an N vacancy near the interface of SiO2 on Si3N4 (model 2), 4.9 Å into the amorphous Si3N4 from interface 2, at a site bonded to 3 Si, Fermi level at the VBM of amorphous Si3N4, against N2 molecules by HISS (remark: one site in one model; its rebonding leaves an atom further out short of a bond; not checked against measurements) -> formation energy (q = +3) -2.45 eV
an As vacancy near the interface of HfO2 on In-terminated InAs(001), 5.0 Å into the InAs from interface 1, the upper cation-terminated (001) face of InAs against HfO2, at a site bonded to 4 In, Fermi level at the VBM of InAs, against grey As by r2SCAN (remark: one site in one model; the defect moves or rebonds away from this site; not converged with the cell's size; not checked against measurements) -> formation energy (q = -3) 4.79 eV
near-interfacial H_i defect in the SiO2-on-Si(001) structure (model #2), 1.2 Å into the Si from interface 1, bonded to 2 Si at charge +1, bonded to 1 O at charge -1, Fermi level at the VBM of Si, against H2 molecules by r2SCAN (remark: one site in one model; not checked against measurements) -> formation energy (q = +1) 0.46 eV, formation energy (q = 0) 0.75 eV
Hf(CH3) on Hf/N-terminated HfN(100) by rev-vdW-DF2 (remark: this method missed its lab check) -> formation energy relative to Hf(s), CH4(g) and H2(g) 1.59 eV
O vacancy in the interfacial region between an amorphous Al2O3 film and the ZnO(11-20) substrate, 3.5 Å into the amorphous Al2O3 from interface 2, at a site bonded to 3 Al, Fermi level at the VBM of ZnO, against O2 molecules by HSE06 (remark: one site in one model; a nearby site is lower; a lower state of another sort isn't counted; not converged with the cell's size; a lower structure may be missing; not checked against measurements) -> formation energy (q = +2) 0.32 eV
adsorbed O atom on the Si-terminated tetragonal WSi2(112) surface precovered with 16.9 Si atoms/nm², 1.24 nm² cell by optB88-vdW//rev-vdW-DF2 (remark: the same calculation in rev-vdW-DF2 missed its lab check on clean surfaces; the surface itself rearranges; the layer rearranges into a lower form than its reference; the layer has a lower arrangement that the search missed) -> formation energy (reference species: H2O(g), H2(g)) -1.74 eV
interstitial F in amorphous InGaZnO4, at a site where it rests at charge -1 as a fluoride ion, with F bonded to Zn at 2.01 Å, Zn at 2.10 Å, In at 2.27 Å, Fermi level at the conduction band minimum, against ½F2 by HSE06 (remark: a learned potential made the glass; not checked against measurements; one site in one model; includes a lasting rearrangement of the glass) -> defect formation energy, q = -1 -3.10 eV
AlHCp adsorbed on Al/Cu-terminated η2-CuAl(001) (axes b < c < a) by r²SCAN+rVV10//rev-vdW-DF2 (remark: the same calculation in rev-vdW-DF2 missed its lab check) -> formation energy relative to Al(s), CH4(g) and H2(g) 5.64 eV
interstitial H near the SiO2/Al0.25Ga0.75N interfaces on both polar faces, 3.6 Å into the amorphous SiO2 from interface 2, the N face, (000-1), of Al0.25Ga0.75N against SiO2, bonded to 1 O at charge +1, bonded to 1 Ga at charge -1, Fermi level at the VBM of Al0.25Ga0.75N, against H2 molecules by r2SCAN (remark: one site in one model; not checked against measurements) -> formation energy (q = +1) -2.34 eV
atomic O on F-precovered Mo(321) (10.8 F/nm²), 1.11 nm² cell by RPBE//rev-vdW-DF2 (remark: the same calculation in rev-vdW-DF2 missed its lab check on clean surfaces) -> formation energy (reference species: H2O(g), H2(g)) -0.68 eV, change in adsorption energy relative to the clean surface (positive = weaker binding) 0.74 eV
CCHCHCHC on Ir(111) with 5.8 preadsorbed O atoms per nm², 1.03 nm² cell by rev-vdW-DF2 (remark: this method missed its lab check on clean surfaces; the layer rearranges into a higher form than its reference, and a lower one may exist) -> formation energy (reference species: CH4(g), H2(g)) 5.45 eV, change in adsorption energy relative to the clean surface (positive = weaker binding) 1.11 eV
CHCHCH adsorbed on the Al/Cu-terminated (101) surface of θ-CuAl2 by r²SCAN+rVV10//rev-vdW-DF2 (remark: the same calculation in rev-vdW-DF2 missed its lab check; the surface itself rearranges) -> formation energy (reference species: CH4(g), H2(g)) 4.04 eV
near-interface V_O, amorphous HfO2 on 1L WSe2, 5.2 Å into the amorphous HfO2 from interface 1, at a site bonded to 4 Hf, Fermi level at the VBM of monolayer WSe2, against O2 molecules by HISS (remark: one site in one model; not checked against measurements) -> formation energy (q = +1) 5.16 eV, formation energy (q = 0) 6.42 eV
HCO adsorbed on Ru(0001) precovered with 1.3 hfac per nm², 1.59 nm² cell, hfac: hexafluoroacetylacetonate by rev-vdW-DF2 (remark: this method missed its lab check on clean surfaces) -> reaction energy to form it from the gases CH4, H2O and H2 1.13 eV
N(CH3)2 on Si-terminated NbSi2(10-12) with 5.9 N atoms per nm² preadsorbed, 1.53 nm² cell by r²SCAN+rVV10//rev-vdW-DF2 (remark: the same calculation in rev-vdW-DF2 missed its lab check on clean surfaces; the surface itself rearranges; the layer has a lower arrangement that the search missed) -> reaction energy to form it from the gases CH4, NH3 and H2 0.64 eV, change in adsorption energy relative to the clean surface (positive = weaker binding) -0.05 eV
near-interfacial Al-site In in a heterostructure of amorphous Al2O3 on bixbyite-phase In2O3(001), 5.7 Å into the amorphous Al2O3 from interface 1, at a site bonded to 6 O, Fermi level at the VBM of bixbyite In2O3, against tetragonal In and fcc Al by HSE06 (remark: one site in one model; a hybrid's energy for a metal is a doubtful reference; not checked against measurements) -> formation energy (q = 0) 5.17 eV
cyclo[C(CH2CH3)(Si)CHCHCHCH]* on Co/Si-terminated CoSi2(110) by rev-vdW-DF2 (remark: this method missed its lab check) -> reaction energy to form it from the gases CH4, SiH4 and H2 5.83 eV
Al(CH3)2Cp adsorbed on Al-terminated Ni2Al3(10-11) by optB88-vdW//rev-vdW-DF2 (remark: the same calculation in rev-vdW-DF2 missed its lab check; an adsorbate's ring lies on the surface, and has nearly left its metal) -> formation energy (against Al(CH3)2Cp(g)) -1.92 eV, formation energy relative to Al(s), CH4(g) and H2(g) 4.92 eV
W(110) with adsorbed CHCHCHCHCCH by RPBE//rev-vdW-DF2 (remark: the same calculation in rev-vdW-DF2 missed its lab check) -> formation energy (reference species: CH4(g), H2(g)) 5.33 eV
O interstitial near the amorphous HfO2/amorphous InGaZnO4 interface, 5.9 Å into the amorphous InGaZnO4 from interface 2, bonded to 1 In + 1 O + 1 Zn at charge 0, bonded to 1 Ga + 1 In + 1 Zn at charge -2, Fermi level at the VBM of amorphous InGaZnO4, against O2 molecules by HISS (remark: one site in one model; its depth differs with its charge; not checked against measurements) -> formation energy (q = -1) 3.67 eV, formation energy (q = -2) 5.50 eV
interstitial H close to the a-SiO2/(-201)-oriented β-Ga2O3 interface, 5.2 Å into the β-Ga2O3 from interface 1, bonded to 1 O at charge +1, bonded to 1 Ga at charge -1, Fermi level at the VBM of β-Ga2O3, against H2 molecules by HISS (remark: one site in one model; the H stays a proton, with its electrons on the stack's own atoms; not checked against measurements) -> formation energy (q = 0) 1.98 eV
SiH3SiH2SiH2 on Ni/Si-terminated NiSi(111) with 0.6 iPr-dad nm⁻² preadsorbed, 1.54 nm² cell, iPr-dad: 1,4-diisopropyl-1,4-diazabutadiene by r²SCAN+rVV10//rev-vdW-DF2 (remark: the same calculation in rev-vdW-DF2 missed its lab check on clean surfaces) -> formation energy (reference species: SiH4(g), H2(g)) -1.26 eV
Cl at an interstitial site in amorphous Ga-Zn oxide (Ga:Zn = 1:2 at. ratio), at a site where it rests at charge -1 as a chloride ion, with Cl bonded to Zn at 2.31 Å, Zn at 2.33 Å, Fermi level at the conduction band minimum, against ½Cl2 by HISS (remark: a learned potential made the glass; not checked against measurements; one site in one model; includes a lasting rearrangement of the glass) -> defect formation energy, q = -1 -2.74 eV
adsorbed SiHOCH(CH3)2 on Si–Ti-terminated C54-TiSi2(131) (lattice constants ordered a < b < c) by rev-vdW-DF2 (remark: this method missed its lab check) -> formation energy (gas-phase reference states: CH4, H2O, SiH4, H2) -0.44 eV